Computed values

- InNiO3 (Pnma), (001) surface, 7.6 Å film: hybrid DFT (HSE06) (remark: doubtful) calculated bandgap energy 1.0 eV
- TbRh2B2C (I4/mmm), (1 0 0) facet, 3.8 Å film: DFT-PBEsol calculated bandgap energy 0.0 eV
- Sr3BiS4 (I4/mmm), (100) surface, 6.0 Å film: r2SCAN+SOC calculated bandgap energy 0.0 eV
- CaPb (P4/mmm), (101) surface, 11.2 Å film: DFT (LDA) calculated bandgap energy 0.0 eV
- RhMnSe4 (P2/m): rev-vdW-DF2 calculated bandgap energy 0.0 eV
- CdHg2Zn2S5 (cadmium mercury zinc sulfide) (R3m): HSEsol+SOC calculated bandgap energy 1.1 eV
- TaNb9 intermetallic (P4/mmm), (1 0 1) facet, 12.8 Å film: hybrid DFT (HSE06) calculated bandgap energy 0.0 eV
- Zr3TiCo2Ni2Ge4 (Pm): HISS calculated bandgap energy 0.0 eV
- Ba2LaRh intermetallic (P4/nmm), (1 0 0) facet, 12.3 Å film: HISS+SOC calculated bandgap energy 0.0 eV
- K2BaCd2Te4 (C2/m), (010) surface, 9.2 Å film: hybrid DFT (HSE06) calculated bandgap energy 1.5 eV
- LaRu2GeSi (I4mm), (100) surface, 4.2 Å film: hybrid DFT (HSE06) calculated bandgap energy 0.0 eV
- HfSn2S2Te4 (Cm): rev-vdW-DF2 calculated bandgap energy 0.0 eV
- Ni3Fe (P4/mmm), (110) surface, 3.5 Å film: PBEsol+DMFT calculated bandgap energy 0.0 eV
- ZrWGe (zirconium tungsten germanide) (Pnma), (0 0 1) facet, 12.4 Å film: hybrid DFT (HSE06) calculated bandgap energy 0.0 eV
- Ta8Nb5 (P-1), (100) surface, 15.7 Å film: hybrid DFT (HSE06) calculated bandgap energy 0.0 eV
- BaLaFeO4 (barium lanthanum iron oxide) (I4mm), (1 0 0) facet, 7.5 Å film: HISS calculated bandgap energy 3.2 eV